At the r2SCAN+rVV10//rev-vdW-DF2 level, Mo(PhMe) adsorbed on Mo(110) precovered with 9.1 O per nm² (1.75 nm² surface supercell) (remark: the same calculation in rev-vdW-DF2 missed its lab check on clean surfaces; an adsorbate's ring lies on the surface, and has nearly left its metal; the clean surface was searched harder than the layer; the clean surface's cell may differ in width; it binds differently on the clean surface) shows a change in adsorption energy from the clean surface (positive if weaker) of 0.68 eV.
According to rev-vdW-DF2, Ni/Si-terminated NiSi(111) precovered with 1.9 (EtCp) per nm², with SiH$_4$ adsorbed (1.54 nm² surface supercell) (remark: this method missed its lab check on clean surfaces; an adsorbed state may be short-lived; the clean surface's cell may differ in width) has a change in adsorption energy from the clean surface (positive if weaker) of -0.03 eV.
According to optB88-vdW//rev-vdW-DF2, BH$_2$(ads) on Ir(111) with an initial acetylacetonate coverage of 3.1 per nm² (1.61 nm² cell, acac: acetylacetonate) (remark: the same calculation in rev-vdW-DF2 missed its lab check on clean surfaces; the layer rearranges into a lower form than its reference; an adsorbed state may be short-lived; the layer has a lower arrangement that the search missed; the search may have missed a lower arrangement of the layer; the clean surface's cell may differ in width) has a change in adsorption energy from the clean surface (positive if weaker) of 0.35 eV.
According to RPBE//rev-vdW-DF2, NO* on dmpd-precovered Ru(0001) (1.3 dmpd/nm²) (1.59 nm² cell, dmpd: 2,4-dimethylpentadienyl) (remark: the same calculation in rev-vdW-DF2 missed its lab check on clean surfaces; the clean surface's cell may differ in width) has a change in adsorption energy from the clean surface (positive if weaker) of -0.17 eV.
At the optB88-vdW//rev-vdW-DF2 level, Cu(P(CH3)3)(acac) adsorbed on Al-terminated θ-CuAl2(001) precovered with 1.6 acac per nm² (1.83 nm² cell, acac: acetylacetonate) (remark: the same calculation in rev-vdW-DF2 missed its lab check on clean surfaces; the surface itself rearranges; an adsorbed state may be short-lived; it may split as it lands; a bond is so stretched that an adsorbate may be little more than its pieces) shows a change in adsorption energy from the clean surface (positive if weaker) of -0.14 eV.
At the optB88-vdW//rev-vdW-DF2 level, N2H4 adsorbed on Rh(211) precovered with 1.7 hfac per nm² (1.78 nm² cell, hfac: hexafluoroacetylacetonate) (remark: the same calculation in rev-vdW-DF2 missed its lab check on clean surfaces; the layer rearranges into a higher form than its reference, and a lower one may exist; the layer has a lower arrangement that the search missed; the search may have missed a lower arrangement of the layer; the clean surface's cell may differ in width) shows a change in adsorption energy from the clean surface (positive if weaker) of -0.66 eV.